{"compound": "CBr4 (carbon tetrabromide)", "space_group": "I-42m, no. 121", "system": "at 3 GPa", "method": "HISS+SOC", "calculated VBM–CBM gap [eV]": 4.16}
{"compound": "ordered Hf0.5Ti2.5Sn2", "space_group": "P4/m, no. 83", "method": "WC", "calculated VBM–CBM gap [eV]": 0.00}
{"compound": "PtSiGe", "space_group": "P4/nmm, no. 129", "method": "r2SCAN", "calculated VBM–CBM gap [eV]": 0.00}
{"compound": "TaCa5Sb3O15", "space_group": "P3m1, no. 156", "method": "r2SCAN", "calculated VBM–CBM gap [eV]": 2.21}